amorphous Al2O3 with 7.2 OH/nm², reaction [C2H3O2]* + MoO2Cl2 → Cl* + [C2H3O2]MoO2Cl* at a full inhibitor layer of acetic acid (bound by AcOH + OH* → C2H3O2* + H2O; 5.4 per nm²), less one molecule per cell,, 1.11 nm² supercell, gas pressure 10 Pa; transition-state theory on ωB97M-V//r2SCAN+rVV10 (remark: not checked against measurements; one patch of a glass that a learned potential made; the reference layer relaxed to a lower form; the slab has a lower form; with estimated vibrations); log10 of the rate constant of the reaction from the adsorbed state in s⁻¹ (400 °C) 2.1
dehydrated amorphous SiO2 with 1.4 free OH groups per nm² and strained, exposed Si atoms, reaction [C6H5N]H* + MoO2Cl2 → [C6H5N]MoO2Cl* + HCl at a full inhibitor layer of aniline (bound by aniline → C6H6N* + H*; 1.4 per nm²), less one molecule per cell,, 1.45 nm² supercell, gas pressure 10 Pa; transition-state theory on HSE06-D3(BJ)//r2SCAN+rVV10 (remark: not checked against measurements; its electronic state is in doubt; one patch of a glass that a learned potential made; the slab has a lower form; with estimated vibrations); log10 of the rate constant of the reaction from the adsorbed state in s⁻¹ (400 °C) 3.7